{"compound": "monoclinic HfO2", "space_group": "P21/c, #14", "system": "interstitial C atom, spin magnetic moments of 0 and 1 μB in charge states 0 and -1, respectively, metastable in charge state 0", "method": "HISS", "remark": "a lower electronic state was found; one charge is never the lowest (negative U); such values missed their lab check", "Franck–Condon relaxation energy in charge state 0 after a vertical transition from charge state -1 [eV]": 1.63, "Huang–Rhys factor on the q = 0 potential energy surface, starting from the q = -1 structure": 45, "effective harmonic phonon energy of the q = 0 potential energy curve in the 0/-1 configuration coordinate diagram [meV]": 33, "Franck–Condon relaxation energy in charge state -1 after a vertical transition from charge state 0 [eV]": 1.53, "Huang–Rhys factor on the q = -1 potential energy surface, starting from the q = 0 structure": 39, "effective harmonic phonon energy of the q = -1 potential energy curve in the 0/-1 configuration coordinate diagram [meV]": 35}